We ran r2SCAN on NaZnPOS3 in P1 and found that its calculated min. direct gap is 3.76 eV.